Calculated properties

| compound | space group | case | theory | remark | result |
|---|---|---|---|---|---|
| CsScS2 | P63/mmc | (11-20) surface, 9.6 Å film | HSE06 | - | theoretical smallest valence-to-conduction band gap at the same k-point 2.787 eV |
| NbNi2 | Cmcm | (001) surface plane, 11.0 Å film | LDA | doubtful: it includes the strain energy of another functional's geometry | E_surf 2.53 J/m² |
| MgLa2TiO6 | P21/c | Si substituting for O (site 3 of 3), 1 in 24 | SCAN+rVV10 | - | total spin moment per cell 2 μ_B; max. atomic spin moment ms 0.466 μ_B |
| BaAs2O6 | C2/c | Bi_As center (6-fold site), 1 in 8 | HSE06 | - | cell parameter a 7.441 Å; cell parameter along the b axis 18.12 Å; unit-cell edge length c 5.161 Å; mean dopant–neighbour distance over the 6 closest atoms 2.090 Å; volumetric strain based on volume per atom 4.094 % |
| CaPbGeO4 | Fdd2 | - | optB86b-vdW | - | directionally averaged hole effective mass (harmonic mean) 1.465 m_e |
| FePd3 | P6_3/mmc | Co_Fe center, 1 in 6 | r2SCAN | - | energy of substitution 0.71 eV |
| Sc8InS4 | I4/m | - | HSE06 | - | theoretical bandgap energy 0.00 eV |
| Sc4Ir2Rh | R-3m | (0001) surface, 14.6 Å film | HSE06 | - | electron work function 2.88 eV |
| Sn2GeSi | P21/m | (001) surface, 20.9 Å film, hydrogen-capped | HSE12s | - | ionisation energy 4.70 eV |
| Ba2IrMnO6 | Fm-3m | neutral Mn vacancy, 40-atom cell | r2SCAN | doubtful | mean density of states in a window of roughly ±0.4 eV centred on EF 0.372 states/eV per atom; degree of spin polarisation around EF 45.91 %; total spin moment per cell 21.4 μ_B |
| Ag2Zn3Al2 | C2/m | Zn_Ag⁰ center, 28-atom cell, from the pure elements | MACE-MPA-0 (machine-learned potential) | - | ΔEf 0.18 eV |
| scandium oxybromide | Pmmn | 2D form, 3 layers | rVV10 | - | E_vac − E_CBM 4.13 eV |
| V2Mo2S4TeSe3 | Pm | - | vdW-DF-cx | - | mean density of states in a window of roughly ±0.4 eV centred on EF 0.323 states/eV per atom; degree of spin polarisation around EF -28.25 %; max. atomic spin moment ms 0.798 μ_B |
| MoPt2Si3 | Pmc21 | Ni substituting for Pt (10-fold site), 1 in 8 | PET-OMat-S (machine-learned potential) | - | energy of substitution 0.46 eV |
| Rb2AgCl7 | C2/m | - | PET-MAD-S 1.6 (machine-learned potential) | - | frequency of the lowest Γ-point optical mode (negative values denote imaginary frequencies) 41.54 1/cm |
| RbNaMg2Bi2 | P4mm | Li substituting for Mg, 1 in 8 | r2SCAN | doubtful | total spin moment per cell 0.333 μ_B; max. atomic spin moment ms 0.057 μ_B |